Within r2SCAN with spin–orbit coupling, CdGa4As4S (space group R3m) (remark: The undoped crystal's own electrons and holes change the coefficient by 10 μV/K or more up to 10¹⁸ per cm³ at 900 K, and the second set's often at heavier doping and lower temperature too. Those values hang on the gap, and on giving electrons and holes the same relaxation time. r2SCAN usually makes a gap too narrow. HSE06 gives these bands a gap of 1.17 eV) is found to have a undoped Seebeck coefficient with scattering by density of states (600 K) of -643 μV/K and a undoped Seebeck coefficient with scattering by density of states (900 K) of -424 μV/K.